First-principles data

We ran r2SCAN meta-GGA on CrRh3 (space group #221) (uniaxial strain ∥ [111]: +1.2%) and found that its a is 3.800 Å, its ρ_calc is 10.91 g/cm3, its mean nearest-neighbour (NN) spacing is 2.675 Å, its shortest center-to-vertex distance in the Cr coordination polyhedron is 2.675 Å, its largest Cr–ligand distance in the first coordination shell is 2.700 Å and its average strain perpendicular to the loading direction is -0.207 %.